According to HSE06, a Ti substitutional on Ga neighboring an Al substitutional on Ga in β-gallium oxide (No. 12) (charge 0, spin 1/2, on the Ga site with 6 O at a mean 2.00 Å and the Ga site with 6 O at a mean 2.00 Å, about C1 symmetry, nucleus: Ga with 6 O at 1.93 to 2.08 Å, 3.08 Å from the atom with the most spin) (remark: rough, as it's sensitive to the k-mesh; the isotropic part lacks core polarization) has an A_iso(⁶⁹Ga) of 124 MHz and a Ga-69 dipolar hyperfine constant A_dip (A∥ = A_iso + 2A_dip) of 1.38 MHz.

According to DD-PBE0 on HSE06 geometries, a vacancy on the Ga sublattice neighboring a Sc substitutional on Ga in gallium nitride (GaN) (charge 0, spin 3/2, about Cs symmetry, nucleus: Ga with 4 N at 1.93 to 1.94 Å, 1.94 Å from the atom with the most spin, mean of 2 alike) (remark: the isotropic part lacks core polarization) has an A_iso(⁶⁹Ga) of -30.6 MHz and a Ga-69 dipolar hyperfine constant A_dip (A∥ = A_iso + 2A_dip) of 1.23 MHz.

According to PBEsol on HSE06 geometries, H in an interstitial position neighboring a vacancy on the Ga sublattice in gallium phosphide (GaP) (charge 0, spin 1, about C3v symmetry, nucleus: Ga with 4 P at 2.36 Å, 4.6 Å from the atom with the most spin, mean of 3 alike) (remark: the isotropic part lacks core polarization) has an A_iso(⁶⁹Ga) of -4.76 MHz and a Ga-69 dipolar hyperfine constant A_dip (A∥ = A_iso + 2A_dip) of -0.12 MHz.

According to HSE06, Si on Ga's site next to a vacancy of Ga in zinc-blende GaAs (F-43m) (charge -1, spin 1/2, about C1 symmetry, nucleus: Ga with 4 As at 2.45 to 2.48 Å, 2.45 Å from the atom with the most spin) (remark: the isotropic part lacks core polarization) has an A_iso(⁶⁹Ga) of -40.4 MHz and a Ga-69 dipolar hyperfine constant A_dip (A∥ = A_iso + 2A_dip) of 4.87 MHz.

At the DD-PBE0 on HSE06 geometries level, a Li substitutional on Zn neighboring a Li substitutional on Zn in IGZO (InGaZnO4) (No. 10) (Ga and Zn ordered in rows, charge -1, spin 1/2, about Cs symmetry, nucleus: Ga with 5 O at 1.88 to 2.12 Å, 1.89 Å from the atom with the most spin) (remark: the isotropic part lacks core polarization) shows an A_iso(⁶⁹Ga) of -102 MHz and a Ga-69 dipolar hyperfine constant A_dip (A∥ = A_iso + 2A_dip) of -1.03 MHz.

At the DD-PBE0 on HSE06 geometries level, Ga on Al's site next to Y on Al's site in alpha-Al2O3 (R-3c) (charge -1, spin 1/2, about C1 symmetry, nucleus: Ga with 4 O at 1.88 to 2.23 Å, part of the defect and with the most spin) (remark: this charge is never the stable one; the isotropic part lacks core polarization) shows an A_iso(⁶⁹Ga) of 7309 MHz and a Ga-69 dipolar hyperfine constant A_dip (A∥ = A_iso + 2A_dip) of 41.2 MHz.